DFT results

AlH(CH3)Br* -> AlH(CH3)* + Br* on γ-TiAl(110) with Al termination by optB88-vdW//rev-vdW-DF2 (remark: the same calculation in rev-vdW-DF2 missed its lab check) => activation energy from the adsorbed reactant 0.15 eV, transition-state energy referenced to the vapour-phase reactant -1.66 eV
Ru (0001), bare, tricarbonyl(trimethylenemethane)ruthenium adsorbed on a full inhibitor layer of trimethylamine (bound by NMe3 → C3H8N* + ½ H2; 3.2 per nm²), less one molecule per cell,, 1.57 nm² cell by r²SCAN+rVV10 (remark: it binds more strongly between the inhibitors) => shortest distance from the molecule's H to the surface's Ru 3.02 Å, height of the precursor Ru atom above the topmost heavy atom of the undisturbed layer 2.1 Å, net charge of the adsorbed molecule by Bader charge analysis -0.09 e